Computed values

## orthorhombic Rb4AlGa3Si2Ge2 (#44), uniaxial [001] strain of +0.8%
PET-MAD-S 1.6+D3(BJ) (machine-learned potential) results
lowest zone-center optical phonon frequency (negative if imaginary): 48.89 cm-1

## monoclinic platinum telluride PtTe5 (#10), shear strain of +3.38% between the [010] and [100] directions
PET-OMat-S (machine-learned potential) results
lowest zone-center optical phonon frequency (negative if imaginary): 28.53 cm-1

## hexagonal sodium disulfide (#187)
PBEsol results
lowest zone-center optical phonon frequency (negative if imaginary): 60.64 cm-1

## SrLa2Hg3 (P4/mmm), +4.5% shear strain between [100] and [001]
r2SCAN results
lowest zone-center optical phonon frequency (negative if imaginary): 36.85 cm-1

## hexagonal potassium beryllium arsenide KBeAs (#187)
vdW-DF2 results
lowest zone-center optical phonon frequency (negative if imaginary): 101.3 cm-1

## TiSnS2Se2 (P-3m1), on the lattice of TiPtS2Se2
r2SCAN+D3(BJ) results
lowest zone-center optical phonon frequency (negative if imaginary): 41.75 cm-1

## gamma-gallium(II) selenide, uniaxial [11-20] strain of +0.8%
PET-MAD-S 1.6+D3(BJ) (machine-learned potential) results
lowest zone-center optical phonon frequency (negative if imaginary): 57.61 cm-1

## trigonal Ru7Rh2 intermetallic (#162)
PBEsol results
lowest zone-center optical phonon frequency (negative if imaginary): 121.3 cm-1
ρ_ab (phonon-limited, 300 K): 12.16 micro-ohm cm
e-ph resistivity at 300 K (I ∥ c): 14.70 micro-ohm cm
λ_e-ph: 0.637
electron mean free path at 300 K: 4.939 nm

## Ag2P2O7 (C2/m), +3.38% shear strain between [001] and [010]
r2SCAN results
lowest zone-center optical phonon frequency (negative if imaginary): 56.27 cm-1

## orthorhombic MgCd2S2Se (#44), at 2 GPa
r2SCAN results
lowest zone-center optical phonon frequency (negative if imaginary): 47.00 cm-1

## L12 ZrRh3, (111) plane strained biaxially by +2.4%
PBEsol results
lowest zone-center optical phonon frequency (negative if imaginary): 130.8 cm-1

## Ag2Rh3Zn (P4/mmm), on the lattice of Ag2Cu3Zn
r2SCAN results
lowest zone-center optical phonon frequency (negative if imaginary): 95.53 cm-1